DFT results

r2SCAN run on Sr3CaMg4 in #123 finished: width of hyperbolic range = 0.00 eV, mean interband ε2 from 800 to 2500 nm = 14
r2SCAN run on Zn3Ga2Al3 in #71 finished: permittivity at 633 nm (ε1) = -45, permittivity at 633 nm (ε2) = 37
r2SCAN run on Ba2LaPt4Sn3 in #115 finished: unscreened plasma energy of free electrons = 3.11 eV, least unscreened plasma energy over polarisations = 2.05 eV, lowest plasmon = 11.96 eV, plasmonic quality −ε1/ε2 at 633 nm = 0.37, sunlight absorbed by an opaque piece = 48 %, daylight through a 10 nm film = 39 %
r2SCAN run on Pd4In3Ga4 in #71 finished: mean Bader basin volume (Pd) = 19.5 Å³, mean Bader basin volume (In) = 18.1 Å³, mean Bader basin volume (Ga) = 15.8 Å³
r2SCAN run on Y8Pd2Ag in #12 finished: mean Bader basin volume (Y) = 22.4 Å³, mean Bader basin volume (Pd) = 39.6 Å³, mean Bader basin volume (Ag) = 42.1 Å³
r²SCAN+rVV10 run on BaGaSbF in #129 finished: unscreened plasma energy of free electrons = 4.39 eV, least unscreened plasma energy over polarisations = 1.12 eV, lowest plasmon = 1.36 eV, interband onset = 1.39 eV, width of clear window above plasmon = 0.03 eV, sunlight absorbed by an opaque piece = 58 %
HSE06 run on Li3Mn3VS8 in #166 finished: computed gap of one spin = 2.34 eV
r2SCAN run on Pd3ZnSb in P21/m finished: reflectance (450 nm) = 47 %, reflectance (550 nm) = 51 %, reflectance (633 nm) = 56 %, reflectance (650 nm) = 57 %
r2SCAN run on tin monophosphide in #123 finished: nearest neighbours (P–P) = 2.17 Å, nearest neighbours (Sn–P) = 2.81 Å
r²SCAN+rVV10 run on Cs2BeS2 in #14 finished: mean Bader charge (Cs) = 0.80 e, mean Bader charge (Be) = 1.66 e, mean Bader charge (S) = -1.63 e
r²SCAN+rVV10 run on NaAuTe in #194 finished: elastic constant (C11) = 108 GPa, elastic constant (C12) = 76.0 GPa, elastic constant (C13) = 13.6 GPa, elastic constant (C33) = 31.1 GPa, elastic constant (C44) = 7.2 GPa
r2SCAN run on CsBeAs in #12 finished: r2SCAN gap without the coupling = 1.85 eV
r2SCAN run on Ti2Cr4Zn3C3 in #15 finished: largest spin moment within a sphere = 1.50 μB, best other order less best altermagnet = -57 meV per magnetic atom
r²SCAN+rVV10 run on K3Ac2BiSe6 in #12 finished: electron density of states mass = 2.8 m_e, effective density of conduction states at 300 K = 1.2e+20 per cm³, distance to the next conduction band = 0.02 eV, hole mass = 3.3 m_e, hole density of states mass = 8.3 m_e, effective density of valence states at 300 K = 6e+20 per cm³
r²SCAN shifted to the HSE06 gap run on Cs3SnF7 in #127 finished: refractive index at long wavelengths = 1.49, electronic permittivity = 2.21, refractive index at 589 nm = 1.50, birefringence at long wavelengths = 0.004, birefringence at 589 nm = 0.004, Abbe number = 83
HSE06 run on La3ZnO6 in #36 finished: computed band gap = 0.72 eV
r2SCAN run on Co4NiPt3 in #71 finished: formation energy = -0.11 eV per atom
r²SCAN+rVV10 run on Na2SnBr5 in #63 finished: states at Fermi level with spin-orbit coupling = 0.24 per eV per atom
r2SCAN run on caesium heptafluoroxenate in #198 finished: electron density of states mass = 26 m_e, effective density of conduction states at 300 K = 3.4e+21 per cm³, distance to the next conduction band = 0.00 eV, hole mass = 20 m_e, hole density of states mass = 30 m_e, effective density of valence states at 300 K = 4e+21 per cm³
r2SCAN run on BaCaAu2Sn2 in #164 finished: reflectance (450 nm) = 47 %, reflectance (550 nm) = 51 %, reflectance (633 nm) = 47 %, reflectance (650 nm) = 45 %
HSE06 run on Dy3ReO7 in #20 (remark: 4f levels left out) finished: computed band gap = 1.84 eV
r²SCAN shifted to the HSE06 gap run on rubidium copper trifluoride in #127 finished: refractive index at long wavelengths = 1.61, electronic permittivity = 2.61, refractive index at 589 nm = 1.65, birefringence at long wavelengths = 0.038, birefringence at 589 nm = 0.040, Abbe number = 24
r²SCAN+U run on BaV(SO4)2 in #148 finished: site moments (V) = 2.32 μB
r2SCAN run on LaNbSn in #129 finished: nearest neighbours (Nb–Sn) = 2.92 Å, nearest neighbours (La–Sn) = 3.22 Å
r2SCAN run on Sr2PdPt3Sb4 in P-4m2 finished: interband ε2 (3 eV) = 8.4, interband ε2 (5 eV) = 7.4
r2SCAN run on YRhZn in #63 finished: absorption of a small sphere in water (400 to 700 nm) = 17 μm²/μm³, absorption of a small sphere in water (700 to 1350 nm) = 6.4 μm²/μm³
r2SCAN run on MgCoRh2C in #123 finished: interband ε2 (0.5 eV) = 49, interband ε2 (0.75 eV) = 35, interband ε2 (1 eV) = 30, interband ε2 (1.25 eV) = 30, interband ε2 (1.5 eV) = 34, interband ε2 (2 eV) = 25
r2SCAN run on CsC10 in Im-3 finished: bulk over shear modulus = 1.93, longitudinal sound speed = 4.12 km/s, transverse sound speed = 2.28 km/s, mean sound speed = 2.54 km/s, Debye temperature = 324 K, minimum lattice thermal conductivity = 0.89 W/(m K)
r2SCAN run on CuInHfTe2S in #63 finished: electrons per atom (filled shells, Cu 3d) = 9.7, band centre from the valence band top (filled shells, Cu 3d) = -2.80 eV, electrons per atom (filled shells, In 5s) = 1.8, band centre from the valence band top (filled shells, In 5s) = -3.76 eV, electrons per atom (filled shells, In 5p) = 1.1, electrons per atom (filled shells, Hf 5d) = 2.9
HSE06 run on ZrVI6 in #162 finished: sizes of the largest moments within atomic spheres (V) = 2.59 μB
r2SCAN run on Sc2MgAl9 in #123 finished: states at the Fermi level = 0.36 per eV per atom
r2SCAN run on Ca3Rh2Si4 in C2/m finished: bulk modulus = 79 GPa